Computed values

Formula; System; Theory; Remark; Site-projected s spin magnetisation (PAW sphere) [electrons]; p-projected spin density integrated over the atomic PAW sphere [electrons]
amorphous phase of In-Ga-Zn-O with 1:1:2 cation stoichiometry; "O atom (neighbours Zn at 1.94 Å (which has 5 O), Zn at 1.99 Å (4 O), Ga at 2.11 Å (6 O), In at 2.15 Å (5 O); 2.35 Å from the defect) with the most spin in its sphere at interstitial H (charge 0; as H on metal; nearest metals Zn at 1.7 Å, Zn at 1.7 Å, Ga at 2.7 Å, Zn at 3.1 Å and In at 3.2 Å)"; LAK on r²SCAN geometries; "a learned potential made the glass; the structure isn't a minimum in HSE06; this form is never the stable one in HSE06"; 0.006; 0.175